PBEsol run on C54 TiSi2(001)/TiN(111) (Ti-terminated) coincidence interface with C at a substitutional Si site, interfacial area of 1.38 nm² per solute, 7:19 surface-cell matching, rotated 4.2°, strains of -3.1% and -3.6% applied to TiN, a the shortest and c the longest lattice axis (remark: not checked against measurements; an idealized interface, with no sites tried inside the TiN; the host has moments that may be an artifact; the interface was relaxed in a higher electronic state; the solute relaxes over 1 Å off that site) finished: segregation energy from its most stable form, off the lattice sites beside an empty Si site, in bulk TiSi2 (negative if bound) (most stable site) = -2.30 eV
harmonic transition-state theory on RPBE//rev-vdW-DF2 run on reaction IrCp(CO)2* → Ir(CO)2* + (Cp)* on Ir(111) precovered with 5.0 O per nm², A = 1.61 nm² (remark: an adsorbate's ring lies on the surface, and has nearly left its metal; DFT didn't follow the whole path; may be too fast, as any rise to the separated fragments isn't counted) finished: log10 of the forward rate constant in s⁻¹ (200 °C) = 8.5, log10 of the forward rate constant in s⁻¹ (300 °C) = 9.3, log10 of the forward rate constant in s⁻¹ (400 °C) = 9.9
r2SCAN run on amorphous oxide with a metal composition of In:Ga:Zn = 1:3:6, O atom (bonded to 4 Zn; 3.15 Å from the defect) at interstitial H (charge +1; as a hydroxyl; nearest metals Zn at 2.3 Å, Zn at 2.4 Å, Zn at 2.5 Å, Zn at 2.6 Å and In at 2.8 Å) (remark: not checked against measurements; a learned potential made the glass; includes a lasting rearrangement of the glass; without the cell's charged background, about 0.2 eV higher per unit of positive charge; with the core hole its sign may differ) finished: initial-state O 1s binding-energy shift (relative to its element's mean in the defect-free film) = -0.16 eV, initial-state O 1s binding-energy shift (relative to the same atom without the defect) = -0.07 eV
harmonic transition-state theory on RPBE//rev-vdW-DF2 run on reaction Ni(CH2CHCH2)(Cp)* → Ni(CH2CHCH)(Cp)* + H* on Ni-terminated δ-Ni2Si(100) (axes b < a < c) precovered with 22.9 Ni per nm², A = 1.05 nm² (remark: an adsorbate's ring lies on the surface, and has nearly left its metal; an adsorbed state may be short-lived; the barrier may be too high, as the path starts above the reactants' lowest state; the program warned about an electronic state; may be too fast, as any rise to the separated fragments isn't counted) finished: log10 of the forward rate constant in s⁻¹ (200 °C) = 8.2, log10 of the forward rate constant in s⁻¹ (300 °C) = 8.9, log10 of the forward rate constant in s⁻¹ (400 °C) = 9.5
r2SCAN+rVV10 run on (111)-oriented bixbyite In2O3 with a bare surface, O atom (bonded to Mo, and to In of the surface) of intact adsorbed MoO2Cl2, at a coverage of 0.56/nm² (remark: at best metastable, as a reacted form is lower) finished: bond length O-Mo = 1.74 Å, bond length O-In (to the surface) = 2.31 Å, height above the adsorbate-free surface's top heavy atom = 1.2 Å
r2SCAN+rVV10 run on YF3(010), ligand transfer F* + Sn(acac)2 → acac* + SnF(acac), which hands acac to a top Y atom (originally bonded to 8 F), 1.66 nm² cell (remark: this method missed its lab check on barriers; a lower path may exist; a more strongly bound state lies off this path) finished: overall barrier (largest rise from any state to a later one, desorption included) = 1.39 eV
r2SCAN run on monoclinic hafnium oxide (P2_1/c), Li_i–Sr_Hf center, spin state with total moment 0 μB for defect charge +1 and 1 μB for defect charge 0 (remark: one charge is never the lowest (negative U); this method missed its lab check) finished: transition level above valence band (+1/0) = 0.32 eV, transition level below conduction band (+1/0) = 4.26 eV
r2SCAN ΔSCF on HSE06 geometries run on orthorhombic Hf0.5Zr0.5O2(100) on amorphous SiO2, Zr atom (bonded to 1 H at 2.00 Å and 6 O at 2.05 to 2.21 Å; bonded to the added H; 1.6 Å into the orthorhombic Hf0.5Zr0.5O2 from the interface) at an O vacancy with added H (charge +1; 0.8 Å into the orthorhombic Hf0.5Zr0.5O2 from the interface) in a stack (remark: atoms' shifts narrowly missed their lab check; one small model of the interface; the alloy is an ordered stand-in) finished: core-level Zr 3d binding-energy shift (relative to the same atom without the defect) = 0.54 eV
rev-vdW-DF2 run on solid Hf(iPr-amd)2Cl2, molecular crystal, space group P21/c, 8 formula units per primitive cell, hypothetical packing copied from the Zr analogue (remark: this method missed its lab check on differences between like compounds; this functional's sublimation energies depend on the pseudopotentials) finished: static sublimation energy (no vibrations) = 140.1 kJ/mol, sublimation enthalpy at 298 K (estimated as the static energy minus 2RT) = 135.2 kJ/mol, energy to separate the crystal into unrelaxed molecules = 154.4 kJ/mol, energy change of a free molecule on relaxing from its shape in the crystal = -14.3 kJ/mol
r2SCAN run on indium phosphide (F-43m), ordered alloy with aluminum at a site fraction x = 1/8 on the indium sublattice, cell formula In7AlP8, SG F-43m, charge 0, shear plane (111), shear direction [11-2], other σij = 0 finished: strain energy (at 1.4% shear strain) = 0.4 meV/atom, strain energy (at 3.5% shear strain) = 2.6 meV/atom, strain energy (at 7% shear strain) = 10.1 meV/atom, strain energy (at 10.5% shear strain) = 21.8 meV/atom, strain energy (at 14% shear strain) = 37.3 meV/atom, strain energy (at 17.5% shear strain) = 55.9 meV/atom
ωB97M-V/SMD//B3LYP-D4 run on H3O⁺-assisted cleavage of the Si–N bond of SiF3-NHSiH3 (a Si3N4 model cluster) by H3PO4 in water, associative mechanism, 3 additional explicit waters, preformed etchant complex at 1 mol/L (remark: this method missed its lab check; in ωB97M-V/SMD it lies below a neighboring minimum, so is no barrier from that side) finished: Gibbs energy of the first transition state relative to the separated reactants (Si-O forms, 25 °C) = 33.2 kJ/mol
r2SCAN+rVV10 run on hydroxylated α-Al2O3(0001) surface with 15.3 bridging OH groups per nm², band of the Ti-O stretch of O bonded to two Al and Ti (mixed with the Al-O stretch of O bonded to two Al and Ti; one mode per cell) at the reacting site after the step O-SiMe3* + TiCl4 → O-TiCl3* + SiMe3Cl (earlier: SiMe3(NMe2) binds at O-H and loses NMe2 as HNMe2), simulation cell of 1.4 nm² (remark: the product may have lower forms) finished: mean length of the stretching bonds = 1.819 Å, Cartesian force constant between the bond's two atoms (along the bond) = 15.4 eV/Å², share of the named motion in the band = 55 %
r2SCAN+rVV10 run on a shorted capacitor of polar (Pca21) Hf0.5Zr0.5O2 (001) between V-ended VN(111) electrodes, 8 cation planes thick, ordered alloy, rock-salt VN strained to fit the film, abrupt single-domain model, polarization counted from cubic fluorite, polarized from bottom to top, with one O moved from the film's outermost layer into the electrode at the bottom interface, one per 79 Å², neutral cell, planes counted from the interface that the polarization points away from (remark: not checked against measurements; an electrode reconstructed; the defect may be spread over several sites) finished: out-of-plane polar cation-anion offset in cation plane 2 = 0.29 Å, out-of-plane polar cation-anion offset in cation plane 3 = 0.30 Å, out-of-plane polar cation-anion offset in cation plane 4 = 0.30 Å, out-of-plane polar cation-anion offset in cation plane 5 = 0.30 Å, out-of-plane polar cation-anion offset in cation plane 6 = 0.31 Å, out-of-plane polar cation-anion offset in cation plane 7 = 0.31 Å
rev-vdW-DF2 run on NH2NH adsorbed on Mo(321) precovered with 6.3 Br per nm², 1.11 nm² cell finished: net Bader charge on the adsorbate = -0.44 e, work function change on adsorption = -0.30 eV, highest harmonic wavenumber of the adsorbate = 3305 cm-1
TASK run on Al_In near the a-HfO2/a-In2O3 interface, 3.0 Å into the a-In2O3 from interface 1 (remark: one site in one model; a metastable level in HSE06; the glass itself may hold the carrier; involves a charge at which the stack's own anions bond to each other; the same calculation in HSE06 missed its lab check) finished: transition level above valence band of amorphous In2O3 (+2/+1) = 1.14 eV
HSE06 run on F on N's site with added H near the interface of Al2O3 on GaN(0001), at a depth of 6.2 Å in GaN, measured from interface 1 between its Ga face (0001) and Al2O3 (remark: one site in one model; not checked against measurements) finished: binding energy (positive if bound) relative to interstitial H 5.1 Å into the GaN (Fermi level at the VBM of GaN) = -0.61 eV, binding energy (positive if bound) relative to interstitial H 5.1 Å into the GaN (Fermi level at mid-gap of GaN) = -0.08 eV, binding energy (positive if bound) relative to interstitial H 5.1 Å into the GaN (Fermi level at the CBM of GaN) = 1.27 eV
r2SCAN with HSE06 band edges + a polaron self-interaction correction run on yttrium aluminum garnet (YAG), K_Y defect (remark: the host's gap may be too narrow) finished: transition level above valence band (-1/-2) = 2.12 eV, transition level below conduction band (-1/-2) = 4.14 eV
r2SCAN run on cubic cobalt disilicide (Fm-3m), (111) cleavage through a layer of substitutional Mo on Co sites, fluorite (C1) structure, 2.05 Mo atoms/nm², i.e. 1 per 4 primitive cells of the cleavage plane, no net charge in the cell, fracture between atomic planes separated by 1.53 Å, both surfaces terminated by Si (remark: not checked against measurements) finished: change in the rigid work of separation per Mo atom (from the pure crystal's) = -0.40 eV, peak traction (in rigid separation) = 29.0 GPa, relative change in the peak traction (from the pure crystal's) = -5.5 %
r2SCAN on HSE06 geometries run on HZO (Pc), C_O–C_O center, polar orthorhombic phase, Hf and Zr in alternate (001) planes, charge -1, spin 1/2, on the O site with 2 Hf and 2 Zr at a mean 2.19 Å and the O site with 2 Hf and 2 Zr at a mean 2.19 Å, about C1 symmetry, nucleus: O with 2 Hf at 2.06 to 2.13 Å and 1 Zr at 2.16 Å, 4.56 Å from the atom with the most spin (remark: this charge is never the stable one) finished: quadrupole coupling eQVzz/h of ¹⁷O = 1.67 MHz, net spin on the atom (in its Voronoi cell) = 0.008 electrons
HSE06 run on zinc blende silicon carbide, Mg_Si defect, 3C polytype, charge +1, spin 3/2, about Td symmetry, nucleus: C with 4 Si at 1.88 to 1.89 Å, 2.92 Å from the atom with the most spin, mean of 12 alike finished: isotropic ¹³C hyperfine coupling a = 3.29 MHz, axial ¹³C hyperfine coupling b (A∥ = a + 2b) = 1.96 MHz, net spin on the atom (in its Voronoi cell) = 0.051 electrons, net s spin on the atom (in its PAW sphere) = 0.002 electrons, net p spin on the atom (in its PAW sphere) = 0.031 electrons
r2SCAN run on monoclinic IGZO (P2/m), F_i–F_i center, cation-ordered cell, M = 1 μB at charge -1, M = 0 μB at charge -2, metastable structure in charge state -2 (remark: one charge is never the lowest (negative U); such values missed their lab check) finished: relaxation energy (charge -1, from the geometry of charge -2) = 0.67 eV, Huang Rhys factor (charge -1, from the geometry of charge -2) = 19, effective phonon energy (charge -1, along the -1/-2 configuration coordinate) = 27 meV, relaxation energy (charge -2, from the geometry of charge -1) = 0.89 eV, Huang Rhys factor (charge -2, from the geometry of charge -1) = 24, effective phonon energy (charge -2, along the -1/-2 configuration coordinate) = 31 meV
HSE06 on r2SCAN geometries run on amorphous oxide of Ga and Zn in the atomic ratio 2:1, H atom (of a hydroxyl; nearest O at 0.969 and 2.23 Å; its O has Ga at 1.88 Å (which has 5 O), Zn at 2.01 Å (3 O)) at interstitial H (charge -1; as a hydroxyl; nearest metals Ga at 2.4 Å, Zn at 2.5 Å, Zn at 3.1 Å, Ga at 3.1 Å and Zn at 3.2 Å) (remark: such values missed their lab check, which had only other elements; a learned potential made the glass; it may ionize in a larger cell; metals trap two of the electrons) finished: quadrupole coupling C_Q of ²H = 0.289 MHz, field-gradient asymmetry η = 0.06
PBE0-D4//rev-vdW-DF2 run on solid Nb(hmds)(CH2tBu)2(C3H9NSi) (CH2tBu has SMILES CC(C)(C)[CH2-], C3H9NSi has SMILES C[Si](C)(C)[N-2]), molecular crystal, space group P-1, 4 formula units per primitive cell, hypothetical packing copied from the Ta analogue (remark: the same calculation in rev-vdW-DF2 missed its lab check on differences between like compounds) finished: static sublimation energy (no vibrations) = 109.3 kJ/mol, sublimation enthalpy at 298 K (estimated as the static energy minus 2RT) = 104.3 kJ/mol, D4 dispersion part of the static sublimation energy = 134.0 kJ/mol
r2SCAN run on tetragonal tantalum arsenide (I4_1md), freestanding 0.59 nm (001) film, non-symmetric slab, 4 layers of atoms, tantalum-terminated upper face decorated with ordered nitrogen adatoms (8.4 nm⁻²), at 300 K, current parallel to the more resistive <100> axis in the film plane (remark: not checked against measurements) finished: ballistic conductance per width = 4.44 G₀/nm, ballistic conductance per cross-sectional area = 0.587 ×10¹⁵ S/m², ratio to the bulk's ballistic conductance per area = 14.4, ratio to the bulk's conductivity (at the same constant relaxation time) = 7.62